When ZrTiN₂ in C2 (-4.5% biaxial strain in (010), no Poisson relaxation) is calculated with HSE06 hybrid DFT, the theoretical E_g is 0.00 eV.
We ran PET-OMAD-S (machine-learned potential) on Mo2Ru5 in R-3m and found that its modulus of rigidity (Hill average) is 128.4 GPa, its E_VRH is 336.4 GPa, its elastic tensor component C11 is 496.0 GPa, its elastic tensor component C12 is 212.3 GPa, its elastic tensor component C13 is 170.2 GPa and its elastic tensor component C33 is 557.4 GPa.
When ScAgNiGa in P6̄m2 is calculated with HSEsol, the density of states N(E) averaged over approximately E_F ± 0.2 eV is 0.362 states/eV per atom.
When Pb2CdSTe2 in I4/mmm is calculated with r2SCAN meta-GGA, the m_e* is 0.18 mₑ.